Fe2MoAl (Fm-3m), (110) surface, ending in Fe2MoAl over Fe2MoAl | r2SCAN | work function φ: 4.72 eV
TbRhIn5 (P4/mmm), (100) surface, ending in 3 In over TbRhIn2 | r2SCAN | work function φ: 4.42 eV
SrAlSi (P-6m2, hexagonal), (10-10) face, top layer half a layer of Sr, then Al | r2SCAN | work function φ: 2.87 eV
InCr2Se4 (Fd-3m, cubic), (100) face, top layer half a layer of In, then 2 Se | r2SCAN | work function φ: 4.58 eV
ScHf3S6 (C2/m, monoclinic), (001) face, top layer 3 S, then ScHf2 | r2SCAN | work function φ: 5.09 eV
Li4Nd3Ge4 (Immm, orthorhombic), (011) face, top layer LiNd, then Ge | r2SCAN | work function φ: 3.20 eV
Pt8Al21 (I4_1/a, tetragonal), (101) face, top layer Al, then PtAl2 | r2SCAN | work function φ: 4.30 eV
cubic tantalum(III) nitride, (331) face, top layer half a layer of Ta, then N | r2SCAN | work function φ: 4.01 eV; vs expt.: TaN (phase not stated): work function = 4.3 eV (film, approximate, gate metal)
MgRuO4 (P2/c, monoclinic), (001) face, top layer half a layer of O, then half a layer of O, O, MgRu, O, O, O and O | r2SCAN | work function φ: 6.07 eV
LaNiRuSi2 (I-4m2, tetragonal), (103) face, top layer Ni, then Si | r2SCAN | work function φ: 3.64 eV
FeNiRh4Al2 (P4/mmm, tetragonal), (101) face, top layer half a layer of FeNi, then 2 Rh | r2SCAN | work function φ: 4.18 eV
Ca3Zn2Al4 (C2/m, monoclinic), (20-1) face, top layer Ca, then Zn | r2SCAN | work function φ: 2.44 eV
CaAuSb (P63mc), (10-10) surface, ending in AuSb over 2 Ca | r2SCAN | work function φ: 4.02 eV
La2Co3NiP4 (P-4m2, tetragonal), (100) face, top layer LaCo2P2, then LaCoNiP2 | r2SCAN | work function φ: 3.74 eV
half-Heusler ScPdSb, (100) face, top layer ScSb, then Pd | r2SCAN | work function φ: 3.51 eV
L12 ZrPt3, (110) face, top layer ZrPt, then 2 Pt | r2SCAN | work function φ: 2.88 eV